compound; symmetry; system; theory; remark; result; experiment
Cs2RuO2Cl4; I4/mmm; -; MS-PBEl; -; calculated smallest valence-to-conduction band gap at the same k-point 2.004 eV; -
Tl2PtCl4Br2; I4/mmm; (101) face, 11.4 Å thin film; r2SCAN; -; calculated smallest valence-to-conduction band gap at the same k-point 1.763 eV; -
scheelite-type LiBiF4; -; (101) face, 14.3 Å thin film; SCAN+rVV10; -; calculated smallest valence-to-conduction band gap at the same k-point 5.336 eV; -
ordered Cd0.6Zn0.4S; C2; (100) face, 13.4 Å thin film; r2SCAN+D4; -; calculated smallest valence-to-conduction band gap at the same k-point 1.508 eV; -
ordered Cd0.4Zn0.6S0.4Te0.6; R3m; (11-20) face, 8.4 Å thin film; r2SCAN; -; calculated smallest valence-to-conduction band gap at the same k-point 1.983 eV; -
Al2GaB3N6; P31m; (10-10) face, 12.8 Å thin film; HSE06@PBE; -; calculated smallest valence-to-conduction band gap at the same k-point 3.732 eV; -
PbCO2Cl; C2/m; -; HSE06; -; calculated smallest valence-to-conduction band gap at the same k-point 4.520 eV; -
Cu2ZrTe3; C2/m; -; HSE06; -; calculated smallest valence-to-conduction band gap at the same k-point 0.615 eV; -
BeAg2SnS4; I-42m; -; HISS; -; "calculated smallest valence-to-conduction band gap at the same k-point 2.002 eV; hole effective mass (harmonic mean over directions) 0.478 m_0"; -
ordered In0.8Ga0.2As0.6Sb0.4; R3m; (11-20) face, 8.7 Å thin film; HSE12+SOC; -; calculated smallest valence-to-conduction band gap at the same k-point 1.449 eV; -
Al3BNP3; Cm; -; r2SCAN+D4; -; calculated smallest valence-to-conduction band gap at the same k-point 0.576 eV; -
ordered LiBa0.5Ca0.5P; P-3m1; (11-20) face, 6.6 Å thin film; sX-LDA; -; calculated smallest valence-to-conduction band gap at the same k-point 1.008 eV; -
ordered In0.6Ga0.4As0.2Sb0.8; Cm; -; HISS; -; "calculated smallest valence-to-conduction band gap at the same k-point 0.588 eV; hole effective mass (harmonic mean over directions) 0.082 m_0"; -
TiSnS3Se; Pm; -; r2SCAN+D3(BJ); -; calculated smallest valence-to-conduction band gap at the same k-point 0.735 eV; -
Ti2Te3; C2/m; (010) surface, 3.7 Å film; HSE06; -; calculated smallest valence-to-conduction band gap at the same k-point 1.168 eV; -
Rb2KOCl; Cmcm; -; HSE12s; -; calculated smallest valence-to-conduction band gap at the same k-point 2.571 eV; -
KBiO2; C2/c; (100) face, 6.4 Å thin film; TPSS; -; calculated smallest valence-to-conduction band gap at the same k-point 2.527 eV; -
AgHS; Aem2; -; HISS; -; "calculated smallest valence-to-conduction band gap at the same k-point 3.854 eV; hole effective mass (harmonic mean over directions) 0.479 m_0"; -
BeZn2Se2Te; P3m1; (11-20) face, 6.0 Å thin film; HSE12s; -; calculated smallest valence-to-conduction band gap at the same k-point 2.873 eV; -
NaBaAgSnSe4; I-4; -; N12-SX; -; calculated smallest valence-to-conduction band gap at the same k-point 2.120 eV; -
SnAu2F8; P-1; nanosheet, 1L; HISS; -; calculated smallest valence-to-conduction band gap at the same k-point 4.138 eV; -
In2AlAs3; C2221; (110) face, 11.3 Å thin film; PBEsol; -; calculated smallest valence-to-conduction band gap at the same k-point 0.928 eV; -
ordered Cd0.4Zn0.6Se0.4Te0.6; Cm; (010) face, 4.3 Å thin film; r2SCAN; -; calculated smallest valence-to-conduction band gap at the same k-point 2.570 eV; -
SnGe5; P21/m; (010) face, H-terminated 8.2 Å slab; HISS; -; calculated smallest valence-to-conduction band gap at the same k-point 1.956 eV; -
ordered Ga0.8Al0.2Sb; I-4; -; HISS; -; "calculated smallest valence-to-conduction band gap at the same k-point 1.481 eV; hole effective mass (harmonic mean over directions) 0.130 m_0"; Ga0.8Al0.2Sb (alloy, F-43m): band gap = 0.94 eV (300 K, cast ingot, p-type 8.6e17 to 2.8e18 cm-3, optical)
Ag2GeSSe2; Cmc21; (100) face, 12.1 Å thin film; HSE06; -; calculated smallest valence-to-conduction band gap at the same k-point 1.708 eV; -
ThOI2; R3m; sheet, 2 layers; HSE12; -; calculated smallest valence-to-conduction band gap at the same k-point 2.800 eV; -
clinopyroxene NaScGe2O6; -; (001) face, 8.0 Å thin film; HISS; -; calculated smallest valence-to-conduction band gap at the same k-point 4.375 eV; -
Li2InSbSe4; I-4m2; (100) surface, 8.4 Å film; PBEsol; doubtful: the gap is so narrow that the bands may be crossed or inverted; calculated smallest valence-to-conduction band gap at the same k-point 0.096 eV; -
WSb2S; C2/m; (010) face, 4.8 Å thin film; HSE06; -; calculated smallest valence-to-conduction band gap at the same k-point 1.004 eV; -
ordered Rb0.5K2.5As; P3m1; (11-20) face, 11.5 Å thin film; HSE06; -; calculated smallest valence-to-conduction band gap at the same k-point 0.442 eV; -
CsBr3; Pnma; (010) surface, 9.8 Å film; r2SCAN; -; calculated smallest valence-to-conduction band gap at the same k-point 2.436 eV; -